r2SCAN gives InIrSe3 (R-3) a mean Bader basin volume (In) of 19.1 Å³, a mean Bader basin volume (Ir) of 17.9 Å³ and a mean Bader basin volume (Se) of 25.0 Å³.